First-principles data

With r²SCAN, we obtain for the recoil ejection of Cl from the surface of initially bare TiN(111), ending in Ti, then modified (N replaced by 3 Cl: 3.2 per nm²) (kick along the outward normal to the Cl atom, which has 3 Cl-Ti bonds to the surface and is outermost, 0.93 nm² cell at 0 K) (remark: not checked against measurements) an unrelaxed binding energy of Cl (cost of removal as a neutral atom, all atoms fixed) of 4.69 eV.

Calculations on interstitial H near the interface of SiO$_{2}$ on Si$_{0.5}$Ge$_{0.5}$(001) strained to Si (0.6 Å into the amorphous SiO2 from interface 1, bonded to 2 Si at charge +1, bonded to 1 Si at charge -1) with r²SCAN (remark: one site in one model; its rebonding leaves an atom further out short of a bond; the same calculation in HSE06 missed its lab check) yield an effective correlation energy U_eff at charge state 0 of -0.10 eV.

With HSE, we obtain for the point defect Ar$_{i}$ in c-BAs (in the lowest form on its migration path) (remark: not checked against measurements) a relaxation volume ΔV$_{rel}$ of the 0 charge state of 25.8 Å3.

Calculations on La on Zr's site next to N on O's site in monoclinic ZrO2 in P21/c (charge -1, spin 1/2, on the O site with 4 Zr at a mean 2.21 Å, about C1 symmetry, nucleus: La with 6 O at 2.24 to 2.46 Å and 1 N at 2.44 Å, part of the defect, 2.44 Å from the atom with the most spin) with DD-PBE0 on HSE06 geometries (remark: this charge is never the stable one) yield a spin density integrated over the atom's Voronoi cell of 0.051 electrons.

Calculations on Sb diffusion via vacancies in OsAl in Pm$\bar{3}$m, #221 (on Os's site, paired with a vacancy of Os, rich limits set by the pure elements or spontaneous vacancies, ignoring other compounds) with RPBE on r2SCAN geometries (remark: the same calculation in r2SCAN missed its lab check; an upper bound; diffusion in real samples may be far faster) yield an E$_{a}$ for diffusion, equilibrium c$_{v}$, Os-rich of 3.93 eV and an E$_{a}$ for diffusion, equilibrium c$_{v}$, Al-rich of 3.20 eV.

With DD-r2SCAN, we obtain for the point defect W$_{i}$ in monoclinic HfO$_{2}$ in P2$_{1}$/c, #14 (net spin 1 μB at charge +1 and 0 μB at charge 0) (remark: the spin is unsure) an ε(+/0) − E$_{v}$ of 5.05 eV and an E$_{c}$ − ε(+/0) of 1.53 eV.

With HSE, we obtain for Cl occupying the oxygen site in a-Ga$_{2}$O$_{3}$ (mean over sites) (remark: a learned potential made the glass; not checked against measurements) a Fermi level, counted upwards from the conduction band minimum, at which the ion takes two electrons and parts into a neutral O vacancy and a distant ion (charge +1) of -0.41 eV.

With GGA-PBEsol, we obtain for interstitial N (N$_{i}$) diffusion in zircon-type ZrSiO$_{4}$ (path: the lowest for long-range travel, charge -3) (remark: not checked against measurements) an E$_{m}$ of 1.42 eV.